Crystal	Symmetry	Functional	Remark	net magnetization [μ_B/atom]
Mg<sub>4</sub>CePtAg<sub>2</sub>	R-3m, No. 166	PBEsol	-	0.12
LiVF<sub>4</sub>	P2<sub>1</sub>/c, No. 14	PBE+U	-	0.33
Fe3CoNi3	Imm2	r2SCAN	-	1.73
MnTe	P6<sub>3</sub>/mmc, No. 194	PBEsol	not the ground state; doubtful	1.67